Calculated properties

According to optB88-vdW, a neutral palladium vacancy in BaPdSb2 (P21/m) (supercell of 32 atoms) has a DOS near E_F (about ±0.4 eV) of 0.443 states/eV per atom. According to r²SCAN+SOC, a ruthenium dopant on a niobium site in Hf2ZrNbN4 (Pmm2) (on 1 of 4 sublattice sites) has a DOS near E_F (about ±0.4 eV) of 0.301 states/eV per atom. At the revTPSS level, Pd2Si (Fm-3m) shows a DOS near E_F (about ±0.4 eV) of 0.481 states/eV per atom. At the HSEsol level, MgInBi (F-43m) (remark: doubtful: the gap is so narrow that the bands may be crossed or inverted) shows a computed electronic band gap of 0.02 eV. According to DFT (LDA), HBiSe2O6 (Cc) (remark: doubtful) has a CBM effective mass of 1.37 m₀. At the DFT (PBEsol) level, a magnesium dopant on a silver site (next to 10 Ag and 2 Sn) in Ag5Sn (R32) (on 1 of 20 sublattice sites) (remark: doubtful) shows a substitution energy E_sub of -0.62 eV. According to MACE-MPA-0 (machine-learned potential), BaPdAgZn (R3m) has a compression modulus of 40 GPa. According to DFT (PBEsol), a neutral gallium-on-antimony antisite defect (site 2 of 6) in Ga5AlSb6 (Pm) (vs. pure elements, 24 atoms/cell) has a formation enthalpy of 1.15 eV. At the DFT (PBEsol) level, the (010) surface of Ba3Ag2Sn2 (C2/m) (9.9 Å film) shows a DOS near E_F (about ±0.2 eV) of 0.629 states/eV per atom. At the rVV10 level, HfFePtAl (F-43m) shows a DOS near E_F (about ±0.4 eV) of 0.522 states/eV per atom, an electron spin polarization in an energy window around E_F of 38.16 % and a maximum local spin moment of 1.142 Bohr magnetons. According to EAM (force field), Co2Pd2Ni (I4mm) has a second-order elastic constant C44 of 87.39 GPa, a Poisson's ratio (Voigt–Reuss–Hill average) of 0.356, an aggregate compressional wave velocity V_P of 4.917 km s⁻¹, a transverse elastic wave velocity in the polycrystal of 2.322 km s⁻¹ and a Θ_D (elastic) of 333.4 K. At the BEEF-vdW level, the (001) surface of Sc6Rh5Ge (Immm) (20.5 Å thick layer) shows an electron work function of 3.90 eV. According to hybrid DFT (HSE06), WCo4Al (P-3m1) has a net spin moment of 1.35 μB per atom. According to DFT (PBEsol), a potassium dopant on an yttrium site (site 2 of 4) in Ba3Y4O9 (R3) (on 1 of 8 sublattice sites) has a total spin magnetic moment of the cell of 2 Bohr magnetons and a maximum local spin moment of 0.512 Bohr magnetons. At the mBEEF level, a neutral Ni-on-Mg antisite in MgRuNiGa (F-43m) (32-atom cell, from the pure elements) (remark: doubtful: it includes the strain energy of another functional's geometry) shows a formation enthalpy of 0.62 eV. At the MACE-MPA-0 (machine-learned potential) level, MgHfZrAg (P4mm) shows a lowest optical-branch frequency at the BZ center (negative for an imaginary mode) of 94.88 cm^-1.